- orthorhombic strontium bismuth tantalum oxide Sr₂BiTaO₆ in Pmm2: LAK calculated VBM–CBM gap 2.13 eV
- monoclinic titanium molybdenum tin sulfide TiMo₂SnS₈ in C2/m, +2.25% axial strain in the [100] direction: GGA-PBE calculated VBM–CBM gap 0.00 eV
- α-MnO₂, spin-polarized, FM: revPBE calculated VBM–CBM gap 0.78 eV; vs measured: MnO2 (α, I4/m): band gap = 1.3 eV
- monoclinic RbNaH₂O₂ in Pm, -1% axial strain in the [001] direction: GW (G0W0@PBE) calculated VBM–CBM gap 5.27 eV
- Hf3Si3N8 in Pm: HSE06@PBE calculated VBM–CBM gap 3.52 eV
- Ag5CuSn2 in Pmm2, +3% biaxial strain in the (001) plane: WC calculated VBM–CBM gap 0.00 eV
- monoclinic As₂Se₃ in C2/m, -2% axial strain in the [001] direction: PBE+D3(BJ) (remark: doubtful: the k-points may have missed a band edge, or a crossing of bands) calculated VBM–CBM gap 0.52 eV; vs measured: unstrained As2Se3 (amorphous): optical gap = 1.76 eV (Tauc plot)
- trigonal hafnium tin selenide HfSnSe₄ in P3̄m1, under 3 GPa pressure: PBE+D3(BJ) calculated VBM–CBM gap 0.00 eV
- hexagonal Ba₂Hf₂Se₃Te₃ in P6̄m2, under 2 GPa pressure: GGA-PBEsol calculated VBM–CBM gap 0.00 eV
- monoclinic zinc molybdenum tungsten nitride Zn₆MoWN₈ in Pm, under biaxial strain of +0.5% in the (010) plane: HSE06@PBE calculated VBM–CBM gap 3.68 eV
- trigonal gallium aluminum nitride Ga₅AlN₆ in P3m1, under biaxial strain of +2.4% in the (0001) plane: vdW-DF-cx calculated VBM–CBM gap 1.90 eV
- tetragonal AlAsO₄ in I4̄, [001] axis strained by -3%, remaining dimensions unchanged: HSE06@PBE calculated VBM–CBM gap 6.43 eV
- L10 FePt in P4/mmm, under biaxial strain of +0.8% in the (001) plane: LDA calculated VBM–CBM gap 0.00 eV
- orthorhombic W-Co compound W₅Co in Cmmm, under 5 GPa pressure: WC calculated VBM–CBM gap 0.00 eV
- CO2 in P43212: LDA calculated VBM–CBM gap 6.50 eV
- Hf3Al3C5 in P63/mmc, -2% biaxial strain in the (0001) plane: GGA-PBEsol calculated VBM–CBM gap 0.00 eV